Computed values

Calculations on an O atom (bonded to 2 In, 1 Ga and 1 Zn at 1.94 to 2.30 Å) in amorphous phase of In-Ga-Zn-O with 1:2:1 cation stoichiometry (defect-free, quenched sample 8) with HSE06 on r2SCAN geometries (remark: such values missed their lab check; a learned potential made the glass) yield an oxygen-17 quadrupolar coupling C_Q of -1.95 MHz.
With DFT-r2SCAN, we obtain for a Ga atom (bonded to 4 O; 3.87 Å from the defect) at an O vacancy with one H 2.1 Å away (charge -1; as H on metal; the missing O was bonded to 1 Ga and 2 Zn; the metals nearest to the vacant site are Zn at 1.4 Å, Ga at 1.6 Å, Zn at 2.8 Å, Zn at 3.4 Å and Zn at 3.6 Å) in amorphous InGaZnO4 (remark: such values missed their lab check; a learned potential made the glass; metals trap two of the electrons, and in HSE06 such forms are almost never as stable as charge +1) a NQCC C_Q for Ga-71 of -12.3 MHz and a quadrupolar asymmetry of 0.78.
Calculations on a Ga atom (bonded to 4 O at 1.82 to 1.95 Å) in amorphous oxide of Ga and Zn in the atomic ratio 5:1 (defect-free, quenched sample 3) with HSE06 on r2SCAN geometries (remark: such values missed their lab check; a learned potential made the glass) yield a NQCC C_Q for Ga-71 of 24.8 MHz.
Calculations on inward migration of atomic hydrogen at the (111) surface of molybdenum (the most weakly bound atom of an adsorbed layer of 15.5 H atoms/nm² (8 per cell), with the others left on the surface, from its most stable site on the surface to that up to 2.15 Å deep, no tunneling) with RPBE + harmonic transition-state theory on rescaled rev-vdW-DF2 geometries and vibrations (remark: not checked against measurements; a lower route may have been missed; rough, as the saddle is mainly a motion of other atoms) yield a log₁₀(k/s⁻¹) at 200 °C of 3.2, a log₁₀(k/s⁻¹) at 300 °C of 4.9 and a log₁₀(k/s⁻¹) at 400 °C of 6.1.
Calculations on the band of the Si-O stretch of OH bonded to Hf and Si (one mode per cell) at the reacting site after the step Hf-O-H* + InMe3 → Hf-O-InMe2* + CH4 (earlier: HfCl4 binds at O-H and loses Cl as HCl, then H2O replaces the grafted group's Cl with OH, releasing HCl (three times)) on α-cristobalite SiO2(101) with 4.9 single silanols per nm² (1.6 nm² cell) with r2SCAN+rVV10 (remark: not checked against measurements; the product may have lower forms) yield a per-cell infrared absorption intensity for light polarized normal to the surface of 36 km/mol.
Calculations on an orthorhombic (Pca2_1) Hf0.5Zr0.5O2(111) ferroelectric capacitor with Ru(0001) electrodes at zero bias (6 cation planes thick, ordered alloy, hcp Ru strained to fit the film, abrupt single-domain model, polarization counted from cubic fluorite, with Ge in place of all the outermost cations at its top interface, at the top electrode) with PBEsol on r2SCAN+rVV10 geometries (remark: the same calculation in r2SCAN+rVV10 missed its lab check; includes any change in the interface's bonding) yield a switching-induced shift of the electron injection barrier (P away from minus toward the electrode) of 0.14 eV.
Calculations on the reaction Ni(CO)4* → Ni(CO)3* + CO* on Ni-terminated δ-Ni2Si(100) (axes b < a < c) precovered with 5.7 CH3 per nm² (1.05 nm² cell) with optB88-vdW//rev-vdW-DF2 (remark: the same calculation in rev-vdW-DF2 missed its lab check on clean surfaces' barriers; the layer rearranges into a higher form than its reference, and a lower one may exist; it may split as it lands; the saddle is mainly another motion than the bond's breaking) yield an activation energy (E_a) relative to the adsorbed reactant state of 0.34 eV.
With r2SCAN+rVV10, we obtain for the reaction Si-O + HBr → Si-Br + H-O of one molecule with one Si-O bond in non-crystalline SiO2 with 1 mol of OH per 6 mol of Si (simulation cell Si36O75H6) (at one 1.61 Å bond picked as typical, with the attacked Si bonded to 4 O, and the leaving O to 2 Si at an angle of 156° to the bond) (remark: this method missed its lab check on reaction energies; the glass is a bond-switching model) a net reaction energy E_rxn (reference: molecule in vacuum and empty glass matrix, negative values favorable) of 1.03 eV.